formula & space group & case & theory & remark & result \\
\hline
CoSbS3 & Pnma & interstitial S, in the growth that favours it most & r2SCAN with HSE06 band edges & further charges may be stable & formation energy with Fermi level at valence band top (charge 0) 1.75 eV \\
ZnWN2 & P63/mmc & Zn vacancy, in equilibrium with the phases into which the crystal would decompose & r2SCAN with HSE06 band edges & Its formation energy is below zero at every Fermi level, so either the crystal takes up this defect in bulk, or a competing phase that would limit it isn't listed & formation energy with Fermi level at valence band top (charge 0) -0.49 eV; formation energy with Fermi level at valence band top (charge -1) -0.48 eV; formation energy with Fermi level at valence band top (charge -2) -0.43 eV \\